Li2S in Fm-3m, no. 225, using the Li2Se cell parameters | GW (G₀W₀@PBE) | calculated minimum direct band gap: 5.226 eV
ilmenite CdSnO3 in R-3, no. 148, +1.6% uniaxial deformation along [0001] | DFT-PBEsol | average volume per atom: 13.2 A^3/atom
TaNb2N3 in P-6m2 | RPBE | calculated band gap: 0.00 eV
GaB5N4P2 in P3m1, no. 156 | GFN1-xTB (tight binding) | DOS within ~0.4 eV of EF: 0.171 states/eV per atom
CuPt-ordered In0.5Al0.5P in R3m, no. 160, +1.5% uniaxial deformation along [11-20] | DFT (LDA) | calculated minimum direct band gap: 1.148 eV [lab value: In0.5Al0.5P (alloy, F-43m): smallest direct gap 2.61 eV (film, 6e+17 carriers per cm³, p-type cladding layer in laser structure, photoreflectance)]
InGaO3 in R-3, no. 148, (0001) plane strained biaxially by -2.4% | DFT-PBE | directionally averaged hole effective mass (harmonic mean): 1.382 m₀
cubic TaC | DFT-PBEsol | DOS within ~0.2 eV of EF: 0.313 states/eV per atom | Fermi velocity averaged over the Fermi surface: 9.640 10⁵ m/s
RuPd2Ir3Si3 in Amm2, no. 38 | DFT-PBEsol | average volume per atom: 13.9 A^3/atom
SnGe2Se3 in P-3m1, no. 164 | DFT-r2SCAN | average volume per atom: 23.8 A^3/atom
WMoMnB2 in Cmmm, -2.25% biaxial strain in the (001) plane | DFT-PBEsol | magnetization M: 0.38 Bohr magnetons per atom
W2MoO9 in P-3m1, no. 164 | DFT-PBE | unit-cell edge length a: 5.416 Å | unit cell dimension c: 6.632 Å | mass density: 5.990 g/cm³ | average nearest-neighbor distance: 1.913 Å
MnFe2Pt3Ni6 in Pmm2, no. 25 | DFT-PBEsol | largest Fe–ligand distance in the first coordination shell: 2.578 Å